Calculated properties

| Crystal | Symmetry | Method | Remark | Result |
|---|---|---|---|---|
| K2CdPbO4 | I-42m | GGA-PBEsol | without LO-TO splitting | top optical phonon 543 cm⁻¹ |
| Ag2GaBTe4 | I-4 | PBEsol+D3 | - | theoretical band gap 0.97 eV |